DFT results

Task: estimate the r2SCAN+rVV10 result for a surface W atom (bonded to H and 10 W, and to C of the adsorbate; level with the adsorbate-free surface's top heavy atom) beside reacted GaEt3 (split into C4H10Ga (on W) and C2H5 (on W)) on clean (110) surface of tungsten (coverage 0.88 per nm²) (remark: other products may be lower).
Answer: tungsten–hydrogen bond length 2.07 Å, smallest bonded W–W distance 2.69 Å, W-W bond length (max) 3.17 Å and W(surface)-C(adsorbate) bond distance 2.39 Å